Calculated properties

Q: What does hybrid DFT (HSE06) give for FrInP2S7 (C2)?
A: The theoretical band gap Eg is 3.12 eV.

Task: estimate the DFT (r2SCAN) result for HfCo4Al (F-43m).
Answer: average QTAIM atomic volume of Hf 13.1 Å3, average QTAIM atomic volume of Co 13.4 Å3 and average QTAIM atomic volume of Al 10.0 Å3